Crystal & Space group & Method & net spin moment [μB/atom] \\
\hline
K$_{2}$CaUS$_{4}$ & #10 & r2SCAN+rVV10 & 0.25 \\
VRh$_{3}$Zn$_{2}$ & #123 & r2SCAN & 0.00 \\
V₂AmK₂RbO₈ & P-3m1 & r2SCAN & 0.43 \\
Li$_{4}$Fe$_{3}$Cr$_{3}$Sn$_{2}$O$_{16}$ & #1 & r2SCAN+U & 0.00 \\
Y$_{3}$Pd$_{12}$Cu & #123 & r2SCAN & 0.02 \\
Fr$_{2}$RbFeF$_{6}$ & #225 & r2SCAN+U & 0.50 \\
Nb$_{5}$Mo$_{4}$Ni & #123 & r2SCAN & 0.00 \\
Na$_{2}$CaUF$_{8}$ & #119 & r2SCAN+U & 0.17 \\
Li$_{3}$YNp$_{2}$Se$_{6}$ & #12 & r2SCAN & 0.67 \\
CsCeFeS$_{3}$ & #11 & r2SCAN+rVV10 & 0.00 \\
Fe$_{2}$Rh$_{6}$Pt & #12 & r2SCAN & 0.00 \\
LuScCoSi$_{2}$ & #12 & r2SCAN & 0.09 \\